| formula | symmetry | method | remark | formation energy [eV/atom] |
|---|---|---|---|---|
| hexagonal Ga<sub>2</sub>Ru<sub>3</sub>Sr | P6/mmm | r²SCAN | doubtful | -0.17 |
| Ba4SnP | P4/mmm | LDA | - | -0.72 |
| SiGe5 | Imm2 | rSCAN | - | 0.01 |
| tetragonal AlAuSiSe<sub>4</sub> | I-4 | PBEsol | - | -0.45 |
| LuIn2S4 | Imma | PET-MAD-S 1.6 (machine-learned potential) | - | -1.24 |
| monoclinic Sr<sub>4</sub>Se<sub>2</sub>BrCl<sub>3</sub> | Cm | optB88-vdW | - | -2.50 |
| In2ZrCl6 | P-3m1 | r²SCAN+rVV10 | - | -1.69 |
| monoclinic InPbSnI<sub>7</sub> | Cm | PBEsol | - | -0.74 |
| orthorhombic Mn<sub>4</sub>CaSrP<sub>4</sub> | Cmmm | r²SCAN | doubtful: it relaxed to a cell whose proportions differ from the given one's by over 8% | -0.81 |
| trigonal Mg<sub>2</sub>CdO<sub>3</sub> | P3m1 | r²SCAN+rVV10 | - | -2.27 |
| rhombohedral AlZnCuCa | R3m | LDA | - | -0.26 |
| cubic Cu<sub>4</sub>NiTa | F-43m | SevenNet-l3i5 (machine-learned potential) | - | 0.01 |
| monoclinic Sc<sub>2</sub>Sr<sub>2</sub>O<sub>5</sub> | C2/m | PBEsol | - | -3.23 |
| tetragonal Au<sub>2</sub>NbZr<sub>5</sub> | P-4m2 | HSE06 | - | -0.31 |
| tetragonal GeSbO<sub>2</sub>I | I4mm | r²SCAN | - | -1.03 |
| HfTiTe4 | P2/m | optB88-vdW | - | -0.82 |
| tetragonal InAuTe<sub>2</sub> | I-42m | mBEEF | - | -0.37 |
| cubic HgMg<sub>2</sub>Ge | Fm-3m | PBEsol | - | -0.22 |
| Ga3BN2As2 | Cm | HSE06 | - | -0.17 |
| rhombohedral SnHf<sub>2</sub>S<sub>3</sub>Se<sub>3</sub> | R3 | HSE06 | doubtful: it includes the strain energy of another functional's geometry | -1.18 |
| tetragonal In<sub>2</sub>CuAsS<sub>2</sub> | I-4m2 | r²SCAN+D3(BJ)-ATM | - | -0.55 |
| rhombohedral Si<sub>4</sub>Ge<sub>3</sub>Sn | R3m | r²SCAN | - | 0.08 |
| rhombohedral Ag<sub>2</sub>PdBa | R-3m | LDA | doubtful: it includes the strain energy of another functional's geometry | -0.18 |
| monoclinic Zn<sub>2</sub>Pb<sub>4</sub>S<sub>3</sub>Se<sub>3</sub> | C2/m | HSE06 | - | -0.55 |